{"formula": "rhombohedral Bi3 Pd2 Sn4", "sg": "No. 166", "xc": "r2SCAN", "magnetic moment [μB per atom]": 0.0}
{"formula": "Na3TiCl6", "sg": "P21/c", "xc": "PBE", "magnetic moment [μB per atom]": 0.1}
{"formula": "tetragonal Ba3 O10 Ti3", "sg": "No. 123", "xc": "PBE", "magnetic moment [μB per atom]": 0.0}
{"formula": "Cs2CuNbSe4", "sg": "Fddd", "xc": "r²SCAN+rVV10", "magnetic moment [μB per atom]": 0.0}
{"formula": "antifluorite Be2C", "xc": "r²SCAN+rVV10", "magnetic moment [μB per atom]": 0.0}
{"formula": "rhombohedral Ba2 Mg17", "sg": "No. 166", "xc": "r2SCAN", "magnetic moment [μB per atom]": 0.0}
{"formula": "rhombohedral Mn1 O2", "sg": "No. 166", "xc": "r²SCAN+rVV10", "remark": "the magnetic order is undecided", "magnetic moment [μB per atom]": 0.0}
{"formula": "trigonal Cu1 Nb2 Se4", "sg": "No. 156", "xc": "r²SCAN+rVV10", "magnetic moment [μB per atom]": 0.0}
{"formula": "tetragonal Na2 Ni1 O2 Rb1", "sg": "No. 139", "xc": "r2SCAN", "magnetic moment [μB per atom]": 0.2}
{"formula": "trigonal Co1 Ni2 O6", "sg": "No. 162", "xc": "r²SCAN+rVV10", "magnetic moment [μB per atom]": 0.0}
{"formula": "Be2SiO4", "sg": "I-42d", "xc": "PBE", "magnetic moment [μB per atom]": 0.0}
{"formula": "hexagonal Fe3 Mn1", "sg": "No. 194", "xc": "PBE", "magnetic moment [μB per atom]": 0.1}
{"formula": "Mn2SiSe4", "sg": "Pnma", "xc": "r2SCAN", "magnetic moment [μB per atom]": 0.0}
{"formula": "tetragonal As1 N1 Ni1 Th1", "sg": "No. 129", "xc": "r2SCAN", "magnetic moment [μB per atom]": 0.0}
{"formula": "LaNbC2", "sg": "P63/mmc", "xc": "r2SCAN", "magnetic moment [μB per atom]": 0.0}
{"formula": "tetragonal Ag1 F1 Se1 Sr1", "sg": "No. 129", "xc": "r2SCAN", "magnetic moment [μB per atom]": 0.0}
{"formula": "trigonal Bi2 O6 Pb1", "sg": "No. 162", "xc": "LDA", "magnetic moment [μB per atom]": 0.0}
{"formula": "rhombohedral F6 Pd1 Sn1", "sg": "No. 148", "xc": "r2SCAN", "magnetic moment [μB per atom]": 0.0}
{"formula": "NaN5", "sg": "Pmn21", "xc": "HSE06", "magnetic moment [μB per atom]": 0.0}
{"formula": "FeCo", "sg": "P63/mmc", "observed": "FeCo (CsCl type (B2), Pm-3m): saturation moment per atom = 2.35 μB (atomically ordered)", "xc": "PBE", "magnetic moment [μB per atom]": 2.0}
{"formula": "tetragonal Bi5 Lu2 Pd5 Sc3", "sg": "No. 119", "xc": "r²SCAN+rVV10", "magnetic moment [μB per atom]": 0.0}
{"formula": "monoclinic Be1 N3 P1 Zn1", "sg": "No. 9", "xc": "r2SCAN", "magnetic moment [μB per atom]": 0.0}
{"formula": "NbOI3", "sg": "P-421m", "xc": "r²SCAN+rVV10", "magnetic moment [μB per atom]": 0.0}
{"formula": "triclinic Au1 La1 O6 Se1", "sg": "No. 2", "xc": "r²SCAN+rVV10", "magnetic moment [μB per atom]": 0.0}